Simulation summary

Q: What does r²SCANh give for PbGe2Se3 in Immm, No. 71?
A: The computed smallest direct gap is 0.511 eV.

Task: estimate the PBEsol result for ordered Hf0.5Zr0.5Se2 in P4/nbm, No. 125.
Answer: computed smallest direct gap 0.259 eV